When V2NbCN2 (Imm2) is calculated with r2SCAN, the E_form is -0.9 eV atom⁻¹. When Ti4CN3 (Cmmm) is calculated with vdW-DF3-opt1 (remark: doubtful: it includes the strain energy of another functional's geometry), the E_form is -1.8 eV atom⁻¹. We ran optB88-vdW on NbMoS4 (Amm2) and found that its N(E) within ~0.2 eV of E_F is 0.544 states/eV per atom. When TiW3CN3 (P-6m2) is calculated with r2SCAN, the N(E) within ~0.2 eV of E_F is 0.251 states/eV per atom. When BaAuPb3 (I4mm) is calculated with AM05, the cell volume per atom is 32 A^3/atom. We ran PBEsol on SrNiCuGa (R3m) (remark: without LO-TO splitting) and found that its highest phonon wavenumber at q = 0 (without LO–TO splitting) is 247 cm-1. We ran rev-vdW-DF2 on Hf2TiSe4S2 (C2/m) (remark: doubtful: the gap is so narrow that the bands may be crossed or inverted) and found that its theoretical band gap is 0.1 eV. We ran r2SCAN on Al5AsSb4 (Imm2) (2 GPa) and found that its lattice parameter a is 4.257 Å, its b-axis lattice constant is 21.30 Å, its c lattice constant is 6.006 Å, its crystal density is 4.250 g/cm³, its average distance from each atom to its closest neighbor is 2.567 Å and its smallest first-neighbour distance of antimony is 2.631 Å. When TaCo3 (Pmmn) is calculated with LDA (remark: doubtful: it includes the strain energy of another functional's geometry), the E_form is -0.2 eV atom⁻¹. When MoZnSb (I4mm) is calculated with LDA, the E_form is 0.1 eV atom⁻¹. When AgMnAlTe3 (P1) is calculated with MS-PBEl, the magnetic moment is 0.0 μB per atom. When MgLaZnIn (F-43m) is calculated with PBEsol, the B_0 is 55 GPa.